TlF-I, two-dimensional structure, 2 layers
functional: DFT-PBE
effective mass of electrons: 0.41 m₀

FeS(001) surface (space group Pnma), 5.6 Å film
functional: DFT-PBE
remark: doubtful
WF: 5.32 eV